Computed values

Crystal, Symmetry, System, Theory, Result
SbGaO2Se, P4mm, +0.75% biaxial strain in the (001) plane, PBEsol, median optical transition energy E_med 4.199 eV; total energy per atom referenced to zero strain 1.261 meV atom⁻¹; mean in-plane stress σ_∥ (positive = tensile) 1.738 GPa
Kr, Im-3m, -, MVS, median optical transition energy E_med 14.36 eV
trigonal Al2MgO6Sn, "P-3m1, #164", -, TM, median optical transition energy E_med 9.164 eV
4H-zinc sulfide, -, biaxially strained by +0.5% in the (11-20) plane, r2SCAN, median optical transition energy E_med 6.817 eV; total energy per atom referenced to zero strain 0.335 meV atom⁻¹; mean in-plane stress σ_∥ (positive = tensile) 0.708 GPa
tetragonal Ge5Mg2O8Zn, "P4mm, #99", P = 1.5 GPa, rev-vdW-DF2, median optical transition energy E_med 5.039 eV
Cu2ZnSiSSe3, Cm, -, PBEsol, median optical transition energy E_med 4.229 eV; reciprocal of the direction-averaged inverse hole effective mass 0.269 m0
trigonal silicon disulfide, "P-3m1, #164", using the SiSe2 cell parameters, HSE06+BSE, median optical transition energy E_med 5.961 eV
SrTaNO2, Pmc21, -, PBEsol, median optical transition energy E_med 5.580 eV